## Ca2MgSe3 in Immm, (100) surface, 4.0 Å film
GGA-PBEsol results
electron affinity: 2.63 eV

## In2AlAs3 in Imm2, (010) surface, 12.6 Å film
LDA results
electron affinity: 4.38 eV

## CaTiO₃ (calcium titanate) in R-3, no. 148, (10-11) surface plane, slab thickness = 13.1 Å
LDA results
electron affinity: 1.69 eV

## Ti2GeO6 in C2/c, (110) surface, 7.7 Å film
LDA results
electron affinity: 4.77 eV

## copper bismuth oxide (CuBiO₃) in P2₁/c, no. 14, (0 0 1) surface plane, slab thickness = 8.4 Å
PBEsol+U results
electron affinity: 4.94 eV

## iron bismuth tin oxide (FeBi₂SnO₆) in P2₁/c, no. 14, (0 1 0) surface plane, slab thickness = 12.0 Å
GGA-PBEsol results
electron affinity: 4.02 eV

## beryllium mercury zinc telluride (BeHgZn₃Te₅) in Imm2, no. 44, (1 0 0) surface plane, slab thickness = 4.3 Å
r²SCAN results
electron affinity: 3.18 eV

## TlMnSbI₆ (11-20) in P312, no. 149, slab thickness = 15.0 Å
HSE06 results
electron affinity: 3.60 eV

## ordered AlP₀.₄Sb₀.₆ (1 0 0) in Imm2, no. 44, slab thickness = 6.2 Å
r²SCAN results
electron affinity: 4.92 eV

## Cu2HgGeSe2Te2 in Fmm2, (110) surface, 8.9 Å film
HSE12 results
electron affinity: 4.73 eV

## cesium magnesium chloride (Cs₂MgCl₄) in I4/mmm, no. 139, (0 0 1) surface plane, slab thickness = 8.4 Å
GGA-PBEsol results
electron affinity: 0.99 eV

## ordered In₀.₇₅Ga₀.₂₅As (11-20) in P3m1, no. 156, slab thickness = 10.5 Å
GGA-PBEsol results
electron affinity: 4.15 eV